(101) surface of α-cristobalite SiO2 at a coverage of 4.9 OCH3 nm⁻², reaction BuSH → SBu* + H* (by S-H scission, opening one of the surface's Si-O bonds; BuSH = butanethiol), 1.63 nm² periodic slab, gas held at 10 Pa
functional: transition-state theory on rev-vdW-DF2//r2SCAN+rVV10
remark: this method missed its lab check on sticking probabilities; the product can fall back, so it assumes a further step that takes 1 s; with estimated vibrations
log10 of the net rate per site in s⁻¹ at 150 °C, ignoring competing reactions: -29.9
log10 of the net rate per site in s⁻¹ at 250 °C, ignoring competing reactions: -27.0
log10 of the net rate per site in s⁻¹ at 350 °C, ignoring competing reactions: -25.1
log10 of the net rate per site in s⁻¹ at 450 °C, ignoring competing reactions: -23.7

amorphous TiO2 with 4.1 OH per nm², reaction O-[C4H12NSi]* + MoO2Cl2 → O-MoOCl2(O[C4H12NSi])* at a full inhibitor layer of bis(dimethylamino)dimethylsilane (bound by SiMe2(NMe2)2 + H* → SiC4H12N* + C2H7N; 2.0 per nm²), less one molecule per cell,, 1.46 nm² cell, gas at 10 Pa
functional: transition-state theory on HSE06-D3(BJ)//r2SCAN+rVV10
remark: not checked against measurements; one patch of a glass that a learned potential made; the product can fall back, so it assumes a further step that takes 1 s; with estimated vibrations
log10 of the net rate per site in s⁻¹ at 250 °C, ignoring competing reactions: -2.7
log10 of the net rate per site in s⁻¹ at 400 °C, ignoring competing reactions: -5.3
log10 of the net rate per site in s⁻¹ at 550 °C, ignoring competing reactions: -7.0

clean Ru(0001) surface, reaction HfCl4 → HfCl3* + Cl* at a full inhibitor layer of trichloro(propyl)silane (bound by Si(nPr)Cl3 → SiC3H7Cl* + 2 Cl*; 1.3 per nm²), less one molecule per cell,, 1.57 nm² periodic slab, gas held at 10 Pa
functional: transition-state theory on r2SCAN+rVV10
remark: not checked against measurements; an unconfirmed saddle; the inhibitors move aside, over an unknown barrier; the product can fall back, so it assumes a further step that takes 1 s; with estimated vibrations
log10 of the net rate per site in s⁻¹ at 150 °C, ignoring competing reactions: -0.3
log10 of the net rate per site in s⁻¹ at 250 °C, ignoring competing reactions: -0.2
log10 of the net rate per site in s⁻¹ at 350 °C, ignoring competing reactions: 0.0

bare W(110), reaction [C5H4N]* + HfI4 → I* + [C5H4N]HfI3* at a full inhibitor layer of pyridine (bound by pyridine → C5H4N* + ½ H2; 4.7 per nm²), 1.48 nm² cell, gas at 10 Pa
functional: transition-state theory on r2SCAN+rVV10
remark: not checked against measurements; from a constrained structure, not a true saddle; the product can fall back, so it assumes a further step that takes 1 s; with estimated vibrations
log10 of the net rate per site in s⁻¹ at 150 °C, ignoring competing reactions: -26.4
log10 of the net rate per site in s⁻¹ at 250 °C, ignoring competing reactions: -24.1
log10 of the net rate per site in s⁻¹ at 350 °C, ignoring competing reactions: -22.5

OH-terminated amorphous InGaZnO4 (6.9 OH nm⁻²), reaction Ru(tmm)(CO)3 → Ru(tmm)(CO)2* + CO (Ru(tmm)(CO)3 = tricarbonyl(trimethylenemethane)ruthenium) at a full inhibitor layer of butanethiol (bound by BuSH + OH* → C4H9S* + H2O; 5.2 per nm²), less one molecule per cell,, 1.16 nm² periodic slab, gas held at 10 Pa
functional: transition-state theory on rev-vdW-DF2//r2SCAN+rVV10
remark: not checked against measurements; a higher saddle may lie on the way; no saddle was found; one patch of a glass that a learned potential made; the products lie above the transition state; the slab has a lower form; with estimated vibrations
log10 of the net rate per site in s⁻¹ at 150 °C, ignoring competing reactions: -30.2
log10 of the net rate per site in s⁻¹ at 250 °C, ignoring competing reactions: -24.5
log10 of the net rate per site in s⁻¹ at 350 °C, ignoring competing reactions: -20.6

OH-terminated amorphous HfO2 (6.7 OH nm⁻²), reaction O-H* + HfCp2Me2 → O-Hf(C5H5)2Me* + CH4 (HfCp2Me2 = bis(cyclopentadienyl)dimethylhafnium), 1.19 nm² periodic slab, gas held at 10 Pa
functional: transition-state theory on rev-vdW-DF2//r2SCAN+rVV10
remark: this method missed its lab check on sticking probabilities; one patch of a glass that a learned potential made
log10 of the net rate per site in s⁻¹ at 150 °C, ignoring competing reactions: 0.4
log10 of the net rate per site in s⁻¹ at 250 °C, ignoring competing reactions: -0.2
log10 of the net rate per site in s⁻¹ at 350 °C, ignoring competing reactions: -0.6
log10 of the net rate per site in s⁻¹ at 450 °C, ignoring competing reactions: -0.9

bare TiN(100), reaction Mo(cht)(CO)3 → Mo(cht)(CO)2* + CO* (Mo(cht)(CO)3 = tricarbonyl(cycloheptatriene)molybdenum) at a full inhibitor layer of butanethiol (bound by BuSH → C4H9S* + ½ H2; 5.6 per nm²), 1.78 nm² cell, gas at 10 Pa
functional: transition-state theory on optB88-vdW//r2SCAN+rVV10
remark: not checked against measurements; from a constrained structure, not a true saddle; its electronic state is in doubt; the final products' energy is unknown; the reference layer relaxed to a lower form; with estimated vibrations
log10 of the net rate per site in s⁻¹ at 150 °C, ignoring competing reactions: -79.8
log10 of the net rate per site in s⁻¹ at 250 °C, ignoring competing reactions: -65.2
log10 of the net rate per site in s⁻¹ at 350 °C, ignoring competing reactions: -55.2

amorphous Al2O3 with 7.2 OH per nm², reaction [C4H9O3P]H* + HfCl4 → [C4H9O3P]HfCl3* + HCl at a full inhibitor layer of butylphosphonic acid (bound by BuPO3H2 + OH* → PC4H10O3* + H2O; 5.4 per nm²), 1.11 nm² cell, gas at 10 Pa
functional: transition-state theory on HSE06-D3(BJ)//r2SCAN+rVV10
remark: not checked against measurements; a product has no bond to the surface, and might desorb; from a constrained structure, not a true saddle; one patch of a glass that a learned potential made; other bonds change too; the reference layer relaxed to a lower form; the slab has a lower form; the top may be a constrained point on the way into the layer; with estimated vibrations
log10 of the net rate per site in s⁻¹ at 150 °C, ignoring competing reactions: -4.7
log10 of the net rate per site in s⁻¹ at 250 °C, ignoring competing reactions: -3.9
log10 of the net rate per site in s⁻¹ at 350 °C, ignoring competing reactions: -3.2

clean Mo(110) surface, reaction MoO2Cl2 → MoO2Cl* + Cl* at a full inhibitor layer of isopropanol (bound by iPrOH → C3H7O* + ½ H2; 3.9 per nm²), 1.54 nm² periodic slab, gas held at 10 Pa
functional: transition-state theory on r2SCAN+rVV10
remark: not checked against measurements; an upper limit; the inhibitors move aside, over an unknown barrier; with estimated vibrations
log10 of the net rate per site in s⁻¹ at 250 °C, ignoring competing reactions: 4.2
log10 of the net rate per site in s⁻¹ at 400 °C, ignoring competing reactions: 4.2
log10 of the net rate per site in s⁻¹ at 550 °C, ignoring competing reactions: 4.1

clean Cu(100) surface, reaction SiMe3(NMe2) → SiMe3* + NMe2* (SiMe3(NMe2) = (dimethylamino)trimethylsilane), 1.01 nm² periodic slab, gas held at 10 Pa
functional: transition-state theory on rev-vdW-DF2//r2SCAN+rVV10
remark: this method missed its lab check on sticking probabilities; a lower path may exist; the product can fall back, so it assumes a further step that takes 1 s; with estimated vibrations
log10 of the net rate per site in s⁻¹ at 150 °C, ignoring competing reactions: -12.6
log10 of the net rate per site in s⁻¹ at 250 °C, ignoring competing reactions: -11.1
log10 of the net rate per site in s⁻¹ at 350 °C, ignoring competing reactions: -11.7
log10 of the net rate per site in s⁻¹ at 450 °C, ignoring competing reactions: -12.1

Cu2O(100) model of the Cu native oxide, with 5.6 bridging OH sites per nm², reaction Hf(NMe2)4 → Hf(NMe2)3* + NMe2* (Hf(NMe2)4 = tetrakis(dimethylamido)hafnium) at a full inhibitor layer of butylphosphonic acid (bound by BuPO3H2 + OH* → PC4H10O3* + H2O; 5.6 per nm²), less one molecule per cell,, 1.43 nm² periodic slab, gas held at 10 Pa
functional: transition-state theory on rev-vdW-DF2//r2SCAN+rVV10
remark: not checked against measurements; from a constrained structure, not a true saddle; the final products' energy is unknown; the reference layer relaxed to a lower form; with estimated vibrations
log10 of the net rate per site in s⁻¹ at 150 °C, ignoring competing reactions: -96.3
log10 of the net rate per site in s⁻¹ at 250 °C, ignoring competing reactions: -78.9
log10 of the net rate per site in s⁻¹ at 350 °C, ignoring competing reactions: -67.1

hydroxylated m-ZrO2(-111), bridging OH coverage 4.5 nm⁻², reaction MoCl5 → MoCl4* + Cl*, 1.33 nm² periodic slab, gas held at 10 Pa
functional: transition-state theory on ωB97M-V//r2SCAN+rVV10
remark: r2SCAN+rVV10 missed its lab check on sticking probabilities; an unconfirmed saddle; includes a rearrangement of the surface; other bonds change too; the product can fall back, so it assumes a further step that takes 1 s; the saddle may be that of another motion; with estimated vibrations
log10 of the net rate per site in s⁻¹ at 150 °C, ignoring competing reactions: 4.1
log10 of the net rate per site in s⁻¹ at 250 °C, ignoring competing reactions: 3.6
log10 of the net rate per site in s⁻¹ at 350 °C, ignoring competing reactions: 3.0
log10 of the net rate per site in s⁻¹ at 450 °C, ignoring competing reactions: 2.6

amorphous Si3N4 with surface densities of 4.3 NH2 and 4.3 NH per nm², reaction [C2H4S2]H* + HfCl4 → [C2H4S2]HfCl3* + HCl at a full inhibitor layer of 1,2-ethanedithiol (bound by ethanedithiol + NH2* → C2H5S2* + NH3; 3.4 per nm²), 1.16 nm² periodic slab, gas held at 10 Pa
functional: transition-state theory on HSE06-D3(BJ)//r2SCAN+rVV10
remark: not checked against measurements; its edge-sharing tetrahedra may be unusually reactive; one patch of a glass that a learned potential made; the reference layer relaxed to a lower form; the slab has a lower form; with estimated vibrations
log10 of the net rate per site in s⁻¹ at 150 °C, ignoring competing reactions: 0.4
log10 of the net rate per site in s⁻¹ at 250 °C, ignoring competing reactions: 1.5
log10 of the net rate per site in s⁻¹ at 350 °C, ignoring competing reactions: 1.2

bare C54-TiSi2(001), reaction Ru(tmm)(CO)3 → Ru(tmm)(CO)2* + CO* (Ru(tmm)(CO)3 = tricarbonyl(trimethylenemethane)ruthenium) at a full inhibitor layer of trimethoxy(propyl)silane (bound by Si(nPr)(OMe)3 → SiC5H13O2* + CH3O*; 1.3 per nm²), 1.57 nm² cell, gas at 10 Pa
functional: transition-state theory on rev-vdW-DF2//r2SCAN+rVV10
remark: not checked against measurements; from a constrained structure, not a true saddle; the inhibitors move aside, over an unknown barrier; the product can fall back, so it assumes a further step that takes 1 s; the slab has a lower form; the top may be a constrained point on the way into the layer; with estimated vibrations
log10 of the net rate per site in s⁻¹ at 150 °C, ignoring competing reactions: -1.9
log10 of the net rate per site in s⁻¹ at 250 °C, ignoring competing reactions: -4.5
log10 of the net rate per site in s⁻¹ at 350 °C, ignoring competing reactions: -6.2

OH-terminated amorphous Ta2O5 (4.7 OH nm⁻²), reaction O-H* + MoCl5 → O-MoCl4* + HCl at a full inhibitor layer of acetylacetone (enol) (bound by Hacac + OH* → C5H7O2* + H2O; 3.1 per nm²), less one molecule per cell,, 1.27 nm² periodic slab, gas held at 10 Pa
functional: transition-state theory on rev-vdW-DF2//r2SCAN+rVV10
remark: not checked against measurements; one patch of a glass that a learned potential made; the slab has a lower form; with estimated vibrations
log10 of the net rate per site in s⁻¹ at 250 °C, ignoring competing reactions: 4.1
log10 of the net rate per site in s⁻¹ at 400 °C, ignoring competing reactions: 3.9
log10 of the net rate per site in s⁻¹ at 550 °C, ignoring competing reactions: 3.5